Computed values

compound; symmetry; system; measured; functional; remark; result
AsCsMg; P6_3/mmc; -; -; r2SCAN+rVV10; -; "crystallographic density Dx 3.76 g/cm³; cohesion energy 2.58 eV per atom"
B3H3K; Fm-3m; -; -; DFT-PBE; -; net magnetization 0.00 μB per atom
CeFeSi2; Cmcm; -; -; DFT-PBE; -; enthalpy of formation -0.69 eV per atom
Mn2FeS3; P6322; -; -; DFT-r2SCAN; -; "max. AM spin splitting 0.85 eV; average altermagnetic (AM) splitting of opposite-spin bands 0.151 eV; E(lowest non-altermagnetic order) − E(lowest altermagnetic order) 39.9 meV per magnetic atom"
Na3ReN3; Cmcm; -; -; DFT-r2SCAN; -; "crystallographic density Dx 4.64 g/cm³; cohesion energy 3.98 eV per atom; DOS at the Fermi level 0.32 per eV per atom"
Be4Ni5P; R-3m; -; -; DFT-r2SCAN; -; "crystallographic density Dx 6.58 g/cm³; formation energy with respect to competing phases 44 meV per atom; cohesion energy 4.61 eV per atom; DOS at the Fermi level 0.38 per eV per atom"
BiCu2NaO4; P4/nmm; -; -; DFT-r2SCAN; -; computed E_gap 0.11 eV
CaSe2Sn; R-3m; -; -; DFT-r2SCAN; -; cell volume per atom 27.2 Å³/atom
AsCsMn2S; Cmcm; -; -; DFT-r2SCAN; -; "crystallographic density Dx 4.51 g/cm³; formation energy with respect to competing phases -39 meV per atom; cohesion energy 3.57 eV per atom"
B4CoCrFe; Imm2; -; -; DFT-PBE; -; bulk modulus B 297 GPa
BaLi2Se4Si; Ama2; -; BaLi2Se4Si (tetragonal, I-42m): band gap 2.47 eV; an optimally tuned hybrid with spin-orbit coupling; -; computed E_gap 4.33 eV
Fe2Zn; Fd-3m; -; -; DFT-PBE; -; "largest site-resolved magnetic moment 1.97 Bohr magnetons; saturation magnetisation μ_0M_s 1.18 T; absolute value of the spin polarization at EF 14 %; energy gain of the FM state over the most stable alternative spin configuration 27 meV per magnetic atom"
Gd3In; Pm-3m; -; -; DFT-r2SCAN; -; bulk modulus B 48 GPa
BP2W3; Amm2; -; -; DFT-PBE; -; "crystallographic density Dx 13.03 g/cm³; formation energy with respect to competing phases 64 meV per atom; cohesion energy 6.74 eV per atom; DOS at the Fermi level 0.37 per eV per atom"
LiCuPO4; I-4; -; -; vdW-DF3-opt2; the magnetic order is undecided; "largest site-resolved magnetic moment 0.61 Bohr magnetons; saturation magnetisation μ_0M_s 0.14 T; energy gain of the FM state over the most stable alternative spin configuration 3 meV per magnetic atom"
AgF3Ni; R-3; -; -; r2SCAN+U; -; crystallographic density Dx 5.52 g/cm³
Cu4S4Ti; I-42m; -; -; the RPA on the volume (on PBEsol's orbitals); -; equilibrium volume V0 within the random phase approximation (RPA) 17.40 Å³/atom
NiMnF6; R-3; -; -; DFT-HSE06; -; computed smallest direct gap 3.74 eV
chromium disilicide; P6_422; -; -; DFT-PBE; -; net magnetization 0.00 μB per atom
AlHfO6Ta; C2/m; -; -; DFT-PBE; -; "crystallographic density Dx 6.99 g/cm³; formation energy with respect to competing phases 81 meV per atom; cohesion energy 7.10 eV per atom"
CrF2KO; Pmma; -; -; DFT-PBE; -; cell volume per atom 12.7 Å³/atom
Na2TcF6; P-3m1; -; -; DFT-r2SCAN; -; cell volume per atom 12.8 Å³/atom
copper chromium diselenide; R3m; element: Cu; -; DFT-r2SCAN; -; "binding energy averaged over all Cu atoms in the crystal 0.45 eV per atom; volume expansion on Cu insertion, relative to the empty host 18.1 %; ΔE vs. competing phases (all Cu extracted) 67 meV per atom; mean copper binding energy 0.45 eV; energy relative to competing phases after complete removal of copper 67 meV per atom"
LiNNi; P-6m2; -; -; DFT-PBE; -; net magnetization 0.00 μB per atom